DFT results

| Formula | Symmetry | System | Theory | Mean atomic volume [Å3/atom] |
|---|---|---|---|---|
| BaSrHf2O6 | P4/mmm | P4/mmm order with 33% unlike pairs | PET-MAD-S 1.6 (machine-learned potential) | 14.2 |
| Zr3Ti2O10 | I4/mmm | at 4.5 GPa | MACE-MPA-0 (machine-learned potential) | 10.5 |
| Sn3CdSr2O9 | P4/mmm | under 4.5 GPa | PBE | 13.5 |
| ordered TlGaSe1.5Te0.5 | P3m1 | - | PBE+D3(BJ) | 28.4 |
| VGaGe2 | R3m | under 1 GPa | LDA | 15.7 |
| TiTlCsF6 | P3m1 | -3% [11-20] uniaxial strain | PET-OMat-S (machine-learned potential) | 19.8 |
| WHfN2 | C2/m | - | PBEsol | 10.8 |
| Bi2PdPtSc2 | R3m | - | PBEsol | 22.2 |
| Mo2S3Te | P3m1 | - | vdW-DF-C09 | 19.0 |
| SbNi2AlO6 | R3 | +1% biaxial strain in the (0001) plane | PET-OMat-S (machine-learned potential) | 10.4 |
| AlB2N3 | Amm2 | under 1 GPa | LDA | 9.3 |
| GaGe2SbTe5 | P3m1 | (0001) plane strained biaxially by -0.75% | rVV10 | 29.8 |